Simulation summary

NaSrIrCl₆ (space group No. 163) by r²SCAN+rVV10 -> energy above hull 72 meV/atom, cohesive energy 3.79 eV/atom, density 3.76 g/cm³, formation energy with spin-orbit coupling -1.731 eV/atom
Hf₃Pd₂N (space group No. 65) by r2SCAN meta-GGA -> volume 16.1 Å³/atom